DFT results

We ran r²SCAN+rVV10//rev-vdW-DF2 on the reaction Rh(MeCp)* + O* → Rh(cyclo[C(CH2)CHCHCHCH])* + OH* on Rh(100) (remark: the same calculation in rev-vdW-DF2 missed its lab check; a ligand is bound by another atom than usual; an adsorbate's ring lies on the surface, and has nearly left its metal; the barrier may be far too high, as the path may not begin at the reactant's lowest pose) and found that its Ea relative to separately adsorbed reactants is 1.27 eV.
We ran HSE06 ΔSCF on r²SCAN+rVV10 geometries on an N atom (in C2H6NZr; bonded to 2 C and Zr) of the adsorbed product of the step O-H* + (O)2Zr(NMe2)2* → (O)3Zr(NMe2)* + HNMe2 (earlier: Zr(NMe2)4 binds at O-H and loses NMe2 as HNMe2, then the grafted group loses NMe2 as HNMe2 to another O-H) on amorphous SiO2 with 4.1 OH per nm² (coverage 0.69 per nm²) (remark: its lab check passed, but had no case like this; one small patch, and a learned potential made the glass; the surface is metastable, as it has a lower form; the product may have lower forms) and found that its N 1s binding energy (referenced to the vacuum level of the adsorbate-free surface, calibrated to one measured line) is 403.94 eV.
We ran one-shot HSE06 on r²SCAN+rVV10 orbitals and geometries on an unsupported (111) nanosheet comprising 5 cationic layers of orthorhombic Pca21-HfO2 ([001] polar axis, 1×2 in-plane supercell, 1 extra O²⁻ on the positive surface and 1 missing from the negative surface per 90 Å²) (remark: not checked against measurements) and found that its total-energy difference from the pristine slab per charge pair introduced at the surfaces (negative = stabilizing) is -0.706 eV and its change in ionization potential relative to the bare film (from the bulk VBM, averaged over both surfaces) is 0.02 eV.
When W on Mg's site in MgZn3Se4 (P-43m) (an ordered alloy, in the growth that favours it most, with chemical potentials relative to the elements of 0 eV for W and -2.03 eV for Mg) is calculated with r²SCAN with HSE06 band edges (remark: not checked against measurements), the defect formation energy at the valence band maximum (q = +2) is 0.36 eV, the defect formation energy at the valence band maximum (q = +1) is 1.90 eV, the defect formation energy at the valence band maximum (q = 0) is 4.04 eV, the defect formation energy at the valence band maximum (q = -1) is 6.76 eV, the defect formation energy at the valence band maximum (q = -2) is 9.74 eV and the defect formation energy E^f for a mid-gap Fermi level is 3.00 eV.